DFT-PBEsol predicts that the band of the antisymmetric Hf-O stretch of O bonded to C and Hf (one mode per cell) at the reacting site after the step O-H* + Hf(OMe)4 → O-Hf(OMe)3* + MeOH on alpha-cristobalite SiO2 (101) surface carrying 4.9 × 10¹⁴ single silanols/cm² (1.6 nm² supercell) (remark: the product may have lower forms) has a mean internuclear distance r of the bonds taking part in the stretch of 1.989 Å.
ωB97M(2)//PBE0-D3(BJ) predicts that the gas-phase reaction Ta(NtBu)(NEt2)3 → Ta(NtBu)H(NEt2)2 + EtN=CHMe (remark: not checked against measurements) has a ΔH_rxn at 298 K of 166.4 kJ/mol.
DFT-r2SCAN predicts that a vacancy of Ge next to interstitial H in α-quartz GeO2 (P3121) (charge -1) (remark: such values missed their lab check) has a ΔE_B(O 1s) relative to the perfect crystal (initial state, mean of 2 atoms 3.6 Å from the defect centre) of -0.51 eV, an O 1s initial-state CLS (binding-energy scale, perfect-crystal reference) of one atom at a distance of 4.2 Å from the defect centre of -0.78 eV, an O 1s initial-state CLS (binding-energy scale, perfect-crystal reference) of one atom at a distance of 4.3 Å from the defect centre of -0.96 eV and an O 1s initial-state CLS (binding-energy scale, perfect-crystal reference) of one atom at a distance of 4.7 Å from the defect centre of -0.99 eV.
DFT-PBEsol gives antipolar orthorhombic (Pbca) HfO2 with Y on 3.12% of the cation sites and Ta on 3.12% of the cation sites (stress-free, one quasi-random Hf30YTaO64 cell) (remark: not checked against measurements) a pseudocubic short-axis length of 4.996 Å, a b_pc (a_pc ≤ b_pc ≤ c_pc) of 5.051 Å and a longest pseudocubic lattice parameter of 5.221 Å.
rev-vdW-DF2 gives CH2CH adsorbed on Ir(111) precovered with 3.9 C per nm² (1.03 nm² cell) (remark: this method missed its lab check on clean surfaces; the search may have missed a lower arrangement of the layer) a reaction energy of formation from gaseous CH4 and gaseous H2 of 1.66 eV.
rev-vdW-DF2 gives the reaction dmap* + H2O* → Hdmap* + OH* on Cu(111) (Hdmap: 1-dimethylamino-2-propanol, dmap: 1-dimethylamino-2-propoxide) (remark: not checked against measurements) an energy change of the surface reaction, each species adsorbed on its own of 0.30 eV.
HSE06 ΔSCF on r2SCAN geometries predicts that a Ga atom (neighbours O at 1.81, 1.85, 1.88 and 1.89 Å; nearest metal Ga at 3.00 Å; 2.45 Å from the defect) at an O vacancy (charge +2; the missing O was bonded to 2 Ga; nearest metals Ga at 2.4 Å, Ga at 2.7 Å, Ga at 3.0 Å, Ga at 3.3 Å and Ga at 3.5 Å) in amorphous Ga2O3 (remark: not checked against measurements; a learned potential made the glass; without the cell's charged background, about 0.2 eV higher per unit of positive charge) has a Ga 2p binding energy relative to the average for gallium in the defect-free film of 0.79 eV.
r2SCAN+rVV10 predicts that the reaction Si-CH3 + HF → Si-F + CH4 of one molecule with one Si-CH3 bond in organosilicate glass (SiCOH) with two methyl groups to three Si (modelled as Si27C18O45H54) (at one 1.83 Å bond picked as typical, with the attacked Si bonded to 3 O and 1 C, and the leaving C to 3 H and 1 Si at angles of 108°, 111° and 113° to the bond, in the product) (remark: the glass is a bond-switching model) has a net Bader charge of the silicon atom under attack of 3.27 e and a Bader charge q of the F from the incoming molecule of -0.85 e.
scalar-relativistic r2SCAN predicts that a pair of neutral Ar and Kr atoms in vacuum (lowest-energy electronic state found) has a highest occupied molecular orbital energy at a separation of 0.2 Å of -5.50 eV, a highest occupied molecular orbital energy at a separation of 0.25 Å of -6.15 eV, a highest occupied molecular orbital energy at a separation of 0.3 Å of -5.90 eV, a highest occupied molecular orbital energy at a separation of 0.35 Å of -6.01 eV, a highest occupied molecular orbital energy at a separation of 0.4 Å of -5.03 eV and a highest occupied molecular orbital energy at a separation of 0.45 Å of -4.46 eV.
ωB97X-D3(BJ) predicts that gaseous Bi(OMe)⁺ (doublet, cation of: methoxobismuth) has a Hirshfeld atomic charge of Bi of 0.99 e, a Hirshfeld charge on the methoxy ligand of 0.01 e, a Hirshfeld N_α − N_β for the Bi atom of 0.94 and a Hirshfeld spin population of the methoxide ligand of 0.06.
LC-ωPBE-D3(BJ)/SMD//B3LYP-D4 predicts that aqueous-phase scission of the titanium–oxygen bond in Ti(OH)2F-OTi(OH)3 (a molecular model for TiO2) by the HF2⁻ ion (with 3 extra explicit water molecules and 1 M etchant, route where the new group first attaches to the metal) (remark: this method missed its lab check; the metal has fewer neighbors than in many solids, so may react far more easily than its film; the metal may hold too few waters; ωB97M-V's barriers on metals are below measured ones; forms with a further bridge, which can be much lower, were left out) has a Δ‡G at 25 °C (greatest increase from the reactants or any preceding local minimum) of 54.0 kJ/mol and a lg(k/s⁻¹) per bond from Eyring theory at 25 °C and c(etchant) = 1 mol/L of 3.3.
DD-PBE0 gives a substitutional nitrogen impurity (N_O) in amorphous InGaZnO4 (at an O site originally bonded to Ga at 1.88 Å, Zn at 2.06 Å, Ga at 2.15 Å, In at 2.18 Å) (remark: a learned potential made the glass; not checked against measurements, and a related check on crystals missed; a single hole may be bound too weakly; one site in one model; may include the glass's own relaxation; includes a lasting rearrangement of the glass) a donor level (+/0) below E_c of 1.45 eV and a donor level (+/0) above E_v of 1.85 eV.